DFT results

With HSE, we obtain for Rb2PbHgO4 (space group C2) a calculated least direct gap of 2.82 eV, a calculated band gap with spin-orbit coupling of 2.38 eV and a calculated least direct gap with spin-orbit coupling of 2.84 eV.
With r²SCAN, we obtain for Sr2LaSbO6 (space group P2_1/c) a mean Bader charge (Sr) of 1.62 e, a mean Bader charge (La) of 2.11 e, a mean Bader charge (Sb) of 3.02 e and a mean Bader charge (O) of -1.40 e.
Calculations on Pd2Au6Sn (space group P4_2/mnm) with r²SCAN yield a mean Bader charge (Pd) of -0.09 e, a mean Bader charge (Au) of -0.13 e and a mean Bader charge (Sn) of 0.95 e.
With r²SCAN, we obtain for Pd3Cu2Ag3 (space group Immm) an interband ε2 (0.5 eV) of 27, an interband ε2 (0.75 eV) of 31, an interband ε2 (1 eV) of 35, an interband ε2 (1.25 eV) of 23, an interband ε2 (1.5 eV) of 19 and an interband ε2 (2 eV) of 14.
Calculations on K3VO2S2 (space group P2_1/c) with HSE yield a calculated band gap of 3.42 eV.
Calculations on HfZr2PtAu2Al3 (space group Amm2) with r²SCAN yield an energy of formation of -0.87 eV per atom.
With r2SCAN+rVV10, we obtain for K2PbGeCl6 (space group R3) a nearest neighbours (Ge–Cl) of 2.47 Å, a nearest neighbours (Pb–Cl) of 2.73 Å and a nearest neighbours (K–Cl) of 3.08 Å.
Calculations on La2ZnSn (space group P2_1/m) with r²SCAN yield a resistivity times mean free path along worst axis of 154 ×10⁻¹⁶ Ω m².
Calculations on monoclinic technetium dioxide with r²SCAN yield a mean Bader basin volume (Tc) of 10.3 Å³ and a mean Bader basin volume (O) of 11.1 Å³.
Calculations on Sn4AsTe2Se (space group P2/m) with r2SCAN+rVV10 yield a states at the Fermi level per eV per atom of its element (Se 4p) of 0.19.
With r²SCAN, we obtain for HfTiBiP (space group P-3m1) an energy of formation of -0.88 eV per atom.
Calculations on LaNi3Cu2 (space group Cmmm) with r²SCAN yield an interband ε2 (3 eV) of 9.9 and an interband ε2 (5 eV) of 7.6.
With r²SCAN, we obtain for MgSn2O5 (space group Cmcm) an electron mass (along c) of 0.30 m_e, an electron mass (along a) of 0.30 m_e and an electron mass (along b) of 0.32 m_e.
Calculations on DyGa (space group Cmcm) with r²SCAN yield a permittivity at 633 nm (ε1) of 2.5 and a permittivity at 633 nm (ε2) of 15.
With r2SCAN+rVV10, we obtain for C15H16ClNO2S (space group P-1) a field gradient Vzz (N) of -10.1 ×10²¹ V/m², a field gradient's asymmetry (N) of 0.32, a quadrupole coupling size (N) of 4.98 MHz, a highest NQR line (N) of 4.13 MHz, a field gradient Vzz (S) of 3.48 ×10²¹ V/m² and a field gradient's asymmetry (S) of 0.26.
With r²SCAN, we obtain for ZrRh2Pd (space group P4/mmm) a states at the Fermi level per eV per atom of its element (Zr 4d) of 0.39, a states at the Fermi level per eV per atom of its element (Rh 4d) of 1.12 and a states at the Fermi level per eV per atom of its element (Pd 4d) of 0.60.
Calculations on V2W3Mo4 (space group P-3m1) with r²SCAN yield a states at the Fermi level per eV per atom of its element (V 3d) of 0.56, a states at the Fermi level per eV per atom of its element (W 5d) of 0.31 and a states at the Fermi level per eV per atom of its element (Mo 4d) of 0.36.
With r²SCAN, we obtain for LiThAlSi2 (space group I-4m2) a plasma frequency of 4.80 eV, a rms Fermi velocity of 7.19 ×10⁵ m/s, a resistivity times mean free path of 16.6 ×10⁻¹⁶ Ω m², a lowest plasma frequency of 3.67 eV, a highest plasma frequency of 6.49 eV and a resistivity times mean free path along best axis of 9.87 ×10⁻¹⁶ Ω m².
Calculations on GdPuMn2As2O2 (space group P4mm) with r²SCAN yield an interband ε2 (3 eV) of 9.3 and an interband ε2 (5 eV) of 6.8.
With r²SCAN, we obtain for TaMnCoIr (space group Pmmm) a net moment of 1.44 μB per atom.
Calculations on V5GaGe2 (space group I4/mcm) with r²SCAN yield a volume of 13.9 Å³ per atom.
Calculations on Ni7IrZn4 (space group P-1) with r²SCAN yield a nearest neighbours (Ni–Ni) of 2.48 Å, a nearest neighbours (Ni–Zn) of 2.49 Å and a nearest neighbours (Ni–Ir) of 2.52 Å.
With r²SCAN, we obtain for La3Si2 (space group P4/mbm) a Curie temperature of 42 K, a mean field temperature of 59 K, a Curie Weiss temperature of 57 K and a magnon bandwidth of 240 meV.
Calculations on Mn2Ni3Pt2 (space group C2/m) with r²SCAN yield a volume of 12.9 Å³ per atom.
With r2SCAN+U shifted to the HSE06 gap, we obtain for Mn3TiP6Te2O24 (space group R3) a refractive index at 589 nm (across c) of 1.86 and a refractive index at 589 nm (along c) of 1.95.
With r2SCAN+U, we obtain for RbLuFeO3 (space group Cmcm) a hole mass (along c) of 1.6 m_e and a hole mass (along a) of 2.2 m_e.
With r2SCAN+U, we obtain for PbMgNiF6 (space group P-31c) a field gradient Vzz (Ni) of 0.35 ×10²¹ V/m², a field gradient's asymmetry (Ni) of 0.00, a quadrupole coupling size (Ni) of 1.37 MHz, a highest NQR line (Ni) of 0.685 MHz, a field gradient Vzz (F) of -5.19 ×10²¹ V/m² and a field gradient's asymmetry (F) of 0.82.
Calculations on Mg3WO6 (space group P2_1/c) with r²SCAN yield a hole mass (at 8° from the normal to the ab plane) of 2.8 m_e, a hole mass (at 8° from a) of 4.5 m_e and a hole mass (along b) of 4.5 m_e.
With r²SCAN, we obtain for La2Ni4Zn5 (space group Fmmm) a mean Bader basin volume (La) of 21.9 Å³, a mean Bader basin volume (Ni) of 15.8 Å³ and a mean Bader basin volume (Zn) of 15.4 Å³.
With r2SCAN+U, we obtain for LiEuUF8 (space group I-4) a sizes of spin moments (with spin-orbit coupling, Eu) of 6.07 μB, a sizes of spin moments (with spin-orbit coupling, U) of 1.38 μB and a net spin moment (with spin-orbit coupling) of 7.85 μB per formula unit.
Calculations on Y3PtGa3 (space group C2/m) with r²SCAN yield a mean Bader basin volume (Y) of 16.9 Å³, a mean Bader basin volume (Pt) of 27.9 Å³ and a mean Bader basin volume (Ga) of 25.3 Å³.
Calculations on V6MnRu5 (space group Immm) with r²SCAN yield a states at the Fermi level of 0.94 per eV per atom.